DFT results

Within PBEsol at r²SCAN's lattice, Al-site C neighboring Al-site C (C_Al–C_Al) in corundum (Al₂O₃) (charge -4, C1 symmetry, local vibrational mode: the highest of 5, shared by the defect's C and C) (remark: its lab check passed, but had no case like this) is found to have an ω_harm of 1821 cm-1.
adsorbed Ti(HI)(NH) on N/Ti-terminated TiN(100) was studied in rev-vdW-DF2, where its shortest Ti–N bond length between adsorbate and surface equals 1.94 angstrom, its shortest bond from adsorbate Ti to surface Ti equals 2.83 angstrom, its shortest N–Ti bond length between adsorbate and surface equals 2.05 angstrom, its internal Ti-I bond length of the adsorbate equals 2.70 angstrom, its internal I-H bond length of the adsorbate equals 1.81 angstrom and its internal Ti-N bond length of the adsorbate equals 1.81 angstrom.